Calculated properties

According to r2SCAN+rVV10, tetragonal (P42/nmc) Hf0.5Zr0.5O2 co-doped with Gd on 6.25% and Ga on 6.25% of the cation sites, with compensating vacancies on 3.12% of the O sites (stress-free, one quasi-random Hf14Zr14Gd2Ga2O62 cell) has an effective coordination number of Ga of 4.1, a mean bond length of Ga of 1.892 Å, an effective coordination number of O of 3.3 and a mean bond length of O of 2.134 Å. According to r2SCAN+rVV10, tetragonal (P42/nmc) Hf0.5Zr0.5O2 co-doped with Ga on 3.12% and Sc on 3.12% of the cation sites, with compensating vacancies on 1.56% of the O sites (stress-free, one quasi-random Hf15Zr15GaScO63 cell) has an effective coordination number of Ga of 4.0, a mean bond length of Ga of 1.876 Å, an effective coordination number of Hf of 6.6, a mean bond length of Hf of 2.129 Å, an effective coordination number of Zr of 6.6 and a mean bond length of Zr of 2.151 Å. At the r2SCAN+rVV10 level, Y-substituted GaN in the rocksalt structure (Y cation-site fraction 16.7%) (stress-free, one quasi-random Ga40Y8N48 cell) shows an effective coordination number of Ga of 4.5, a mean bond length of Ga of 2.042 Å, an effective coordination number of Y of 5.7, a mean bond length of Y of 2.360 Å, an effective coordination number of N of 4.3 and a mean bond length of N of 2.068 Å. At the r2SCAN+rVV10 level, gallium-doped tetragonal ZrO2 (space group P42/nmc) with Ga on 12.5% of its cation sites and compensating vacancies on 3.12% of its O sites (stress-free, one quasi-random Zr28Ga4O62 cell) (remark: the tetragonal cell is distorted, and is tetragonal only on average) shows an effective coordination number of Ga of 4.3, a mean bond length of Ga of 1.900 Å, an effective coordination number of Zr of 6.6, a mean bond length of Zr of 2.144 Å, an effective coordination number of O of 3.2 and a mean bond length of O of 2.108 Å.